Calculated properties

We ran DFT-LDA on B6N5P in Cm and found that its average electron effective mass is 0.44 m_e. We ran AM05 on monoclinic AlB5P6 in No. 8 and found that its average electron effective mass is 0.31 m_e.